Calculated properties

Calculations on Li4MoO5 (#2) with r2SCAN+U yield a harmonic volumetric heat capacity at 298 K (r2SCAN+U) of 3.48 MJ/(m³·K).
With derived from harmonic phonons (r2SCAN+U, with PBEsol+U's Born charges), we obtain for O3-LiVO2 a harmonic volumetric heat capacity at 298 K (r2SCAN+U) of 3.51 MJ/(m³·K).